| Compound | Space group | Case | Theory | Remark | Surface energy [J/m²] |
|---|---|---|---|---|---|
| MnPd<sub>10</sub> | C2/m | (001) slab, 11.8 Å film | vdW-DF2 | doubtful: it includes the strain energy of another functional's geometry | 1.18 |